First-principles data

crystal  system  theory  remark  electrostatic potential offset of the upper vacuum from the lower vacuum [V]
ZrS2/Al2Se3 heterobilayer with polar α-In2Se3-type Al2Se3  commensurate 1×1 on 1×1 cell with the polar layer strained, its dipole moment away from ZrS2, contact on its octahedrally coordinated side  rev-vdW-DF2  not checked against measurements  -1.884
monolayer PtSe2 on a polar monolayer of CuBiP2Se6  √3×√3 on 1×1 cells, rotated by 30°, the polar layer strained to fit, the polar layer's dipole away from PtSe2, which lies on its side without the Cu  rev-vdW-DF2  not checked against measurements  -0.422
one layer of WS2 placed on one layer of In2Se3 in its polar α phase  √7×√7 on 2×2 cells, rotated by 19°, the polar layer strained to fit, the polar layer's dipole towards WS2, which lies on its fourfold side  optB86b-vdW  not checked against measurements  1.113
ZrS2/In2Te3 heterobilayer with polar α-In2Se3-type In2Te3  2×2 top layer, 30° interlayer rotation, √3×√3 polar bottom layer strained to fit, its intrinsic dipole pointing away from ZrS2 above its sixfold side  rev-vdW-DF2  not checked against measurements  -1.143
an α-In2Se3-type monolayer of GaInTe3 (Te-Ga-Te-In-Te from the bottom)  the polar form is the one with its fourfold metal below, in the reversed form with its fourfold metal above, on the polar form's lattice  PBEsol  not checked against measurements  0.745
MoSe2/In2S3 heterobilayer with polar α-In2Se3-type In2S3  2×2 top layer, 30° interlayer rotation, √3×√3 polar bottom layer strained to fit, its intrinsic dipole pointing away from MoSe2 above its sixfold side  optB86b-vdW  not checked against measurements; rough, as the gap is nearly or fully closed  -1.198